First-principles data

[r2SCAN meta-GGA] beta-Ga₂O₃, S_O, 3-coordinate O site, mean O–Ga bond length 1.91 Å, spin-only moments 1 μB (charge +3) and 0 μB (charge +2) (remark: one charge is never the lowest (negative U); one charge would lose its carrier to a band; from an extrapolated curve; such values missed their lab check): lattice relaxation energy in charge state +3, starting from the relaxed structure of charge state +2 = 0.89 eV, Huang–Rhys factor in charge state +3, starting from the geometry of charge state +2 = 26
[HISS] m-HfO₂, Si_Hf–Hᵢ complex, overall spin moment 0 μB when the defect charge is +1, 1 μB when it is 0 (remark: one charge is never the lowest (negative U); such values missed their lab check): lattice relaxation energy in charge state +1, starting from the relaxed structure of charge state 0 = 3.26 eV
[HSE06 hybrid DFT] diamond cubic Si, Se_Si–Zn_Si complex, overall spin moment 1 μB when the defect charge is +1, 0 μB when it is 0 (remark: from an extrapolated curve; such values missed their lab check): lattice relaxation energy in charge state +1, starting from the relaxed structure of charge state 0 = 0.11 eV, Huang–Rhys factor in charge state +1, starting from the geometry of charge state 0 = 4.8
[HISS] hexagonal La₂O₃, C_O, net magnetization 1 μB (q = +5), 0 μB (q = +4), metastable geometry for q = +4 (remark: one charge is never the lowest (negative U); an unsure charge correction; such values missed their lab check): lattice relaxation energy in charge state +5, starting from the relaxed structure of charge state +4 = 1.77 eV, Huang–Rhys factor in charge state +5, starting from the geometry of charge state +4 = 44, 1D effective phonon energy ħΩ, charge +5, +5/+4 CCD = 38 meV, lattice relaxation energy in charge state +4, starting from the relaxed structure of charge state +5 = 1.58 eV, Huang–Rhys factor in charge state +4, starting from the geometry of charge state +5 = 37, 1D effective phonon energy ħΩ, charge +4, +5/+4 CCD = 40 meV
[r2SCAN meta-GGA] beta-Si₃N₄, Tc_Si, net magnetization 2 μB (q = -3), 3 μB (q = -4), metastable geometry for q = -3 (remark: one charge is never the lowest (negative U); an unsure charge correction; such values missed their lab check): lattice relaxation energy in charge state -3, starting from the relaxed structure of charge state -4 = 1.24 eV, lattice relaxation energy in charge state -4, starting from the relaxed structure of charge state -3 = 1.07 eV
[HSE06 hybrid DFT] cubic Y₂O₃, Sn_Y, 6-coordinate Y site, mean Y–O bond length 2.28 Å, spin-only moments 0 μB (charge +1) and 1 μB (charge 0) (remark: one charge is never the lowest (negative U); such values missed their lab check): lattice relaxation energy in charge state +1, starting from the relaxed structure of charge state 0 = 1.57 eV, Huang–Rhys factor in charge state +1, starting from the geometry of charge state 0 = 27, 1D effective phonon energy ħΩ, charge +1, +1/0 CCD = 56 meV, 1D effective phonon energy ħΩ, charge 0, +1/0 CCD = 44 meV
[r2SCAN meta-GGA] cubic ZnS, N_S, overall spin moment 1 μB when the defect charge is 0, 0 μB when it is -1 (remark: one charge would lose its carrier to a band; from an extrapolated curve; such values missed their lab check): lattice relaxation energy in charge state 0, starting from the relaxed structure of charge state -1 = 0.18 eV